DFT results

DFT-r2SCAN run on Au4In3Sb (No. 65) finished: DOS within ~0.4 eV of EF = 0.397 states/eV per atom
HSE06+D3(BJ) run on Se6Sn2V (No. 12), [010] axis strained uniaxially by +2% finished: theoretical band gap = 0.00 eV
DFT-HSE06 run on Ga2Mn5Sn (No. 119) (remark: not the ground state) finished: magnetization M = 0.00 μ_B/atom
r2SCAN+rVV10 run on CaNiO3 (No. 186) (remark: doubtful) finished: hole conductivity effective mass (directional harmonic mean) = 1.551 m_0